- gas-phase reaction SrMe2 → SrMe + Me: a collision-limit estimate on ωB97M(2)//PBE0-D3(BJ) (remark: not checked against measurements) upper bound on log10(k∞/s⁻¹) at 200 °C -4.5, upper bound on log10(k∞/s⁻¹) at 300 °C -0.8, upper bound on log10(k∞/s⁻¹) at 400 °C 1.7
- the gas-phase reaction [Ag(OtBu)]2 → 2 Ag(OtBu): a collision-limit estimate on ωB97M(2)//PBE0-D3(BJ) (remark: not checked against measurements) upper bound on log10(k∞/s⁻¹) at 200 °C -2.1, upper bound on log10(k∞/s⁻¹) at 300 °C 1.7, upper bound on log10(k∞/s⁻¹) at 400 °C 4.3
- gas-phase reaction V(NtBu)H3 → V(NtBu)H2 + H: a collision-limit estimate on r2SCAN-D4//PBE0-D3(BJ) (remark: not checked against measurements) upper bound on log10(k∞/s⁻¹) at 200 °C -9.1, upper bound on log10(k∞/s⁻¹) at 300 °C -4.4, upper bound on log10(k∞/s⁻¹) at 400 °C -1.2
- the gas-phase reaction RuCp(dmpd) → RuCp + dmpd, dmpd: 2,4-dimethylpentadienyl: a collision-limit estimate on r2SCAN-D4//PBE0-D3(BJ) (remark: not checked against measurements) upper bound on log10(k∞/s⁻¹) at 200 °C -33.8, upper bound on log10(k∞/s⁻¹) at 300 °C -24.3, upper bound on log10(k∞/s⁻¹) at 400 °C -17.6
- the gas-phase reaction W(NtBu)2(NEt2)2 → W(NtBu)2(NEt2) + NEt2: a collision-limit estimate on ωB97M(2)//PBE0-D3(BJ) (remark: not checked against measurements) upper bound on log10(k∞/s⁻¹) at 200 °C -19.2, upper bound on log10(k∞/s⁻¹) at 300 °C -12.2, upper bound on log10(k∞/s⁻¹) at 400 °C -7.3
- gas-phase reaction GeHBr3 → GeHBr2 + Br: a collision-limit estimate on CCSD(T)//PBE0-D3(BJ) (remark: not checked against measurements) upper bound on log10(k∞/s⁻¹) at 200 °C -18.1, upper bound on log10(k∞/s⁻¹) at 300 °C -11.9, upper bound on log10(k∞/s⁻¹) at 400 °C -7.6
- gas-phase reaction Ta(NtBu)Et3 → Ta(NtBu)Et2 + Et: a collision-limit estimate on CCSD(T)//PBE0-D3(BJ) (remark: not checked against measurements) upper bound on log10(k∞/s⁻¹) at 200 °C -14.8, upper bound on log10(k∞/s⁻¹) at 300 °C -8.8, upper bound on log10(k∞/s⁻¹) at 400 °C -4.6
- gas-phase reaction GaMe2I → GaMeI + Me: a collision-limit estimate on CCSD(T)//PBE0-D3(BJ) (remark: not checked against measurements) upper bound on log10(k∞/s⁻¹) at 200 °C -15.8, upper bound on log10(k∞/s⁻¹) at 300 °C -9.9, upper bound on log10(k∞/s⁻¹) at 400 °C -5.7
- gas-phase reaction TaBr4 → TaBr3 + Br: a collision-limit estimate on r2SCAN-D4//PBE0-D3(BJ) (remark: not checked against measurements; a ground state's spin is unsure) upper bound on log10(k∞/s⁻¹) at 200 °C -24.0, upper bound on log10(k∞/s⁻¹) at 300 °C -16.8, upper bound on log10(k∞/s⁻¹) at 400 °C -11.7
- gas-phase reaction HfH(NMe2)3 → Hf(NMe2)3 + H: a collision-limit estimate on r2SCAN-D4//PBE0-D3(BJ) (remark: not checked against measurements) upper bound on log10(k∞/s⁻¹) at 200 °C -20.2, upper bound on log10(k∞/s⁻¹) at 300 °C -13.8, upper bound on log10(k∞/s⁻¹) at 400 °C -9.3
- gas-phase reaction Hf(MeCp)Me3 → Hf(MeCp)Me2 + Me: a collision-limit estimate on ωB97M-V//PBE0-D3(BJ) (remark: not checked against measurements) upper bound on log10(k∞/s⁻¹) at 200 °C -18.1, upper bound on log10(k∞/s⁻¹) at 300 °C -11.7, upper bound on log10(k∞/s⁻¹) at 400 °C -7.3
- gas-phase reaction Y(guan)3 → Y(guan)2 + guan, guan: N,N'-diisopropyl-2-dimethylamidoguanidinato: a collision-limit estimate on r2SCAN-D4//PBE0-D3(BJ) (remark: not checked against measurements; the functionals disagree widely) upper bound on log10(k∞/s⁻¹) at 200 °C -28.1, upper bound on log10(k∞/s⁻¹) at 300 °C -19.2, upper bound on log10(k∞/s⁻¹) at 400 °C -12.9